First-principles data

tetragonal Fe8Mn in #139, (110) surface, 11.8 Å film by PBEsol → near-Fermi-level density of states (DOS, window half-width ≈ 0.2 eV) 1.143 states/eV per atom, spin polarization near the Fermi level 28.24 %, largest single-site spin moment (m_max) 2.416 μ_B
ThCo, (001) film, about 8 Å thick, with Pt for the outermost Co by r2SCAN+rVV10 → near-Fermi-level density of states (DOS, window half-width ≈ 0.2 eV) 0.684 states/eV per atom
rhombohedral SnAu2Ba in #166 by r2SCAN → near-Fermi-level density of states (DOS, window half-width ≈ 0.2 eV) 0.389 states/eV per atom, average Fermi velocity 7.663 10⁵ m/s
monoclinic AgFeO2 (silver iron oxide) in #15, (001) surface, 5.0 Å film by PBEsol → near-Fermi-level density of states (DOS, window half-width ≈ 0.2 eV) 0.497 states/eV per atom, spin polarization near the Fermi level -90.95 %, largest single-site spin moment (m_max) 2.443 μ_B
tetragonal Sn2IrRhCa in #129, (100) surface, 8.8 Å film by HSE06 → near-Fermi-level density of states (DOS, window half-width ≈ 0.2 eV) 0.284 states/eV per atom
IrHf2Si2, thin film exposing the (100) face, about 8 Å thick (on the ordered crystal's own axes), with Co for the outermost Ir by r2SCAN → near-Fermi-level density of states (DOS, window half-width ≈ 0.2 eV) 0.571 states/eV per atom, spin polarization near the Fermi level 4.80 %, largest single-site spin moment (m_max) 1.410 μ_B
tetragonal Ni2PtCo in #119 by LDA → near-Fermi-level density of states (DOS, window half-width ≈ 0.2 eV) 1.335 states/eV per atom, average Fermi velocity 2.527 10⁵ m/s, spin polarization near the Fermi level -59.41 %, largest single-site spin moment (m_max) 1.744 μ_B
tetragonal Au2Mg4Ca in #136, (001) surface, 4.4 Å film by HSE06 → near-Fermi-level density of states (DOS, window half-width ≈ 0.2 eV) 0.395 states/eV per atom
tetragonal Au2Y in #139, (001) surface, 8.9 Å film by vdW-DF3-opt2 → near-Fermi-level density of states (DOS, window half-width ≈ 0.2 eV) 0.801 states/eV per atom
trigonal Eu2O2S in #164, (11-20) surface, 3.8 Å film by PBEsol → near-Fermi-level density of states (DOS, window half-width ≈ 0.2 eV) 1.673 states/eV per atom, spin polarization near the Fermi level 100 %
tetragonal Pt3Rh in #139 by r2SCAN+SOC → near-Fermi-level density of states (DOS, window half-width ≈ 0.2 eV) 1.660 states/eV per atom, average Fermi velocity 3.150 10⁵ m/s
tetragonal Pd3V2 in #139 by r2SCAN+D3(BJ)-ATM → near-Fermi-level density of states (DOS, window half-width ≈ 0.2 eV) 0.928 states/eV per atom
monoclinic Sn2TaHf2Se10 in #12, free-standing 2D crystal, 2 layers by mBEEF (remark: doubtful: the cells may differ in a second way, such as a distortion that only some of them made, so their differences needn't come from the stated change) → near-Fermi-level density of states (DOS, window half-width ≈ 0.2 eV) 0.118 states/eV per atom
hexagonal Zn3CuAu2Sc3 in #189 by vdW-DF → near-Fermi-level density of states (DOS, window half-width ≈ 0.2 eV) 0.669 states/eV per atom
WCo2Al in P4/mmm, (110) surface, 9.6 Å film by r2SCAN → near-Fermi-level density of states (DOS, window half-width ≈ 0.2 eV) 0.714 states/eV per atom
tetragonal Zn4IrSc5 in #123, (101) surface, 12.8 Å film by r2SCAN+rVV10 → near-Fermi-level density of states (DOS, window half-width ≈ 0.2 eV) 0.703 states/eV per atom